Computed values

hexagonal TaRu3 (P63/mmc)
functional: AM05
mean atomic volume: 14.2 Å³ per atom

CoAu2CuSn2 (Immm), -1.5% uniaxial strain along [100]
functional: PET-OMat-S (machine-learned potential)
remark: not the ground state
mean atomic volume: 18.1 Å³ per atom

rhombohedral RuPt2Al4 (R-3m), -1% uniaxial deformation along [0001]
functional: DFT (PBEsol)
remark: without LO-TO splitting
ω_max(Γ): 370 cm-1

Ti2WMoS2Se6 (Pmm2), -1% biaxial strain in the (010) plane
functional: r²SCAN+D3(BJ)
mean atomic volume: 20.2 Å³ per atom

triclinic Cs2Ta2TeSSe4 (P1)
functional: DFT (PBEsol)
formation energy per atom: -0.96 eV atom⁻¹

YWN3 (P21/m)
functional: MS0
mean atomic volume: 15.7 Å³ per atom

Cd2Sn3O8 (C2/m)
functional: r2SCAN meta-GGA
shortest Cd–neighbor distance in the first coordination shell: 2.198 Å
distance from Cd to its farthest first-shell neighbor: 2.378 Å

Cd4Zn2SSe5 (P3m1)
functional: PBEsol+D3(BJ)
computed bandgap: 0.72 eV